crystal, space group, system, functional, result
Y3NiSn2, Pnma, -, DFT (r2SCAN), volume 25 Å³ per atom
LiLaLuBiO₆, "P2₁, monoclinic", -, DFT (r2SCAN), formation energy -2.6 eV per atom
CaBiGe(OH)Se3, C2/m, -, r²SCAN+rVV10, exfoliation energy 24.7 meV/Å²
TiWBC, "Cmcm, orthorhombic", -, DFT (r2SCAN), formation energy -0.7 eV per atom
NiCoO2, R-3m, -, r²SCAN+U, volume 9 Å³ per atom
CoO2H, P63/mmc, -, r²SCAN+rVV10, formation energy -1.3 eV per atom
barium manganese oxide Ba₃₅MnO₃₆, "P3m1, trigonal", -, r²SCAN0, volume 20 Å³ per atom
lanthanum bismuth aluminum oxide LaBiAl₂O₆, "Cmc2₁, orthorhombic", -, DFT (r2SCAN), shear modulus 108 GPa; Young's modulus 266 GPa
neodymium copper oxide NdCuO₃, "Pnma, orthorhombic", -, r²SCAN+U, bulk modulus 119 GPa
HoPaO4, R-3m, -, DFT (r2SCAN), formation energy -4.0 eV per atom
Ni4Ge3Si, P21/m, "(210) surface, no spin", r²SCAN+rVV10, work function 5.1 eV
zirconium molybdenum carbide ZrMoC₂, "P6₃/mmc, hexagonal", -, DFT (r2SCAN), formation energy -0.6 eV per atom